DFT results

## RbCsPtC2 [P3m1]
DFT-LDA results
mean electron effective mass: 0.31 electron masses